Simulation summary

At the PBEsol level, the (110) surface of BaIn3Bi2 (C2/m) (5.3 Å film) shows an average nearest-neighbor distance ⟨dNN⟩ of 3.056 Å, a z_max − z_min of the slab's atomic positions of 5.177 Å and a shortest interatomic distance d_min of 2.880 Å.
At the r2SCAN level, AlVO3 (C2/m) shows an average volume per atom of 9.6 Å³ per atom.
At the PET-OMat-S (machine-learned potential) level, Co3Al4 (R-3m) shows a Hill shear modulus of 84.13 GPa, an isotropic Young's modulus in the Voigt–Reuss–Hill (VRH) scheme of 211.5 GPa, an elastic modulus C11 of 270.8 GPa, an elastic modulus C12 of 93.51 GPa, an elastic modulus C13 of 81.24 GPa and an elastic modulus C33 of 252.4 GPa.
According to r2SCAN, neutral V_Te (site 1 of 2) in Sc6Si2Te3Se (P-1, triclinic) (36-atom simulation cell, with respect to the elemental phases) has a defect formation energy of 3.75 eV.
At the PBEsol level, the Pd-Pt-Ni-Sn compound PdPt3Ni4Sn8 (I4mm, tetragonal) (remark: doubtful: the cell and its end members may not have kept one structure) shows a mixing enthalpy with respect to P4mm PdNiSn2 and P4mm PtNiSn2 of 0.040 meV per atom.
At the r2SCAN level, a Ga2Al2P3As(11-20) slab (P3m1, trigonal) (thickness t = 9.7 Å) shows an electron affinity (EA) of 3.82 eV.
At the HSEsol level, the (110) surface of Ta-Ru-Au compound TaRuAu (I4mm, tetragonal) (thickness t = 11.7 Å) (remark: doubtful: it includes the strain energy of another functional's geometry) shows a γ_surf of 2.43 J m⁻².
According to PET-MAD-S 1.6+D3(BJ) (machine-learned potential), Al2S2Se (C2/m, monoclinic) (remark: without LO-TO splitting) has a top zone-centre optical mode of 512 cm^-1.
According to r2SCAN, the Ti-Nb-Mo-Al compound TiNb3Mo2Al4 (P1, triclinic) has a mean nearest-neighbour (NN) distance of niobium for a coordination number of 14 of 2.953 Å.
According to r2SCAN, the magnesium nickel silicide MgNiSi (P4/nmm, tetragonal) has a ΔHf of -0.38 eV atom⁻¹.
According to r2SCAN, the Ba-Co-Ga compound BaCoGa6 (P4/mmm, tetragonal) has a unit cell dimension a of 4.316 Å and a unit-cell edge length c of 8.202 Å.
At the r2SCAN level, Ag_In (11-fold site) in Zr-Pt-In compound ZrPtIn5 (P4/mmm, tetragonal) (1 in every 20 substituted) shows a unit cell dimension a of 4.605 Å, a unit-cell edge length c of 7.266 Å, a ⟨d⟩ from the doped site to its 11 NNs of 3.059 Å and a relative variation of the volume per atom of -0.845 %.
According to HSE06, In substituting for Si in Sc5Si3 (P63/mcm) (1 in 12) has a density of states N(E) averaged over approximately EF ± 0.4 eV of 0.451 states/eV per atom.
According to r2SCAN, P substituting for S (site 5 of 5) in Sr2B2S5 (P1) (1 in 20) has a cell spin magnetic moment of 1 μB and a largest atomic spin magnetic moment of 0.256 μB.
According to HSE06, MnPd6Bi (P4/mmm) has a density of states N(E) averaged over approximately EF ± 0.4 eV of 0.419 states/eV per atom, a spin polarisation of the electronic states near the Fermi level of -8.57 % and a largest atomic spin magnetic moment of 4.499 μB.
According to r2SCAN+rVV10, neutral V_Ge (site 2 of 2) in ordered Ge0.1875Si0.8125 (C2, monoclinic) (48-atom host supercell, Ge-rich regime) has a defect formation energy of 3.86 eV.
According to PBEsol, W_Ti in Ti-Ta-Co-Cu compound TiTaCo3Cu (R3m, rhombohedral) (1 in every 4 substituted) has a density of states N(E) averaged over approximately EF ± 0.4 eV of 1.320 states/eV per atom.
According to LDA, the (100) surface of SrCoRuGe2 (I-4m2) (8.2 Å film) has an E_vac − E_VBM of 4.27 eV.
At the r2SCAN+SOC level, the (100) surface of La-Ga-Al compound LaGa3Al (I4mm, tetragonal) (thickness t = 6.7 Å) (remark: doubtful) shows a density of states N(E) averaged over approximately EF ± 0.2 eV of 0.405 states/eV per atom.
At the HSEsol level, the (010) surface of yttrium zirconium antimonide Y5ZrSb6 (C2/m, monoclinic) (thickness t = 19.3 Å) shows a density of states N(E) averaged over approximately EF ± 0.2 eV of 0.221 states/eV per atom.
According to SevenNet-l3i5 (machine-learned potential), neutral F_i in BSiPN4 (R3, rhombohedral) (49-atom simulation cell, with respect to the elemental phases) has a defect formation energy of -1.98 eV.
At the PBEsol level, Mg_Fe in francium iron fluoride Fr3FeF6 (Fm-3m, cubic) (1 in every 4 substituted) shows a cell spin magnetic moment of 14 μB and a largest atomic spin magnetic moment of 3.757 μB.
At the PBEsol level, the cobalt zinc germanide Co2ZnGe (P4/mmm, tetragonal) (remark: doubtful: the cells may be in different spin or electronic states, so their differences needn't come from the stated change) shows a density of states N(E) averaged over approximately EF ± 0.4 eV of 0.615 states/eV per atom.
At the PBEsol level, the (100) surface of Nb-Co-Al compound NbCoAl (Pnma, orthorhombic) (thickness t = 12.1 Å) shows a γ_surf of 2.57 J m⁻².
According to MACE-MPA-0 (machine-learned potential), neutral V_Al in lanthanum aluminum oxide La6Al2O (Fm-3m, cubic) (36-atom simulation cell, with respect to the elemental phases) has a defect formation energy of 1.98 eV.
According to PBEsol, a (100) film of Co3PtPd2 (about 11 Å thick (on the ordered crystal's own axes), with Ir for the outermost Pd) has a net magnetization of 1.15 μ_B/atom.
According to r2SCAN, an InGaPSb(100) slab (Pmm2, orthorhombic) (thickness t = 14.7 Å) has an average nearest-neighbor distance ⟨dNN⟩ of 2.521 Å, a z_max − z_min of the slab's atomic positions of 13.60 Å and a shortest interatomic distance d_min of 2.342 Å.
At the HSE06 level, the (11-20) surface of potassium sodium copper telluride KNaCu2Te2 (P-3m1, trigonal) (thickness t = 8.8 Å) shows a γ_surf of 0.37 J m⁻².
At the PBEsol level, the titanium tantalum niobium carbide Ti3TaNb3C7 (R3m, rhombohedral) shows a bulk elastic modulus of 299 GPa.
At the PBEsol level, the (110) surface of Y-Sc-Cu compound YSc2Cu (Cmcm, orthorhombic) (thickness t = 4.2 Å) shows a γ_surf of 1.36 J m⁻².
At the PBEsol level, CrTiSiN (R3m) shows a ΔHf of -0.82 eV atom⁻¹.
At the r2SCAN level, La3Y6In9Bi2Te16 (P1, triclinic) (small pair separation) shows a unit cell dimension a of 10.49 Å, a length of lattice vector b of 10.52 Å, a unit-cell edge length c of 13.04 Å and a closest separation of the Bi atom pair of 4.468 Å.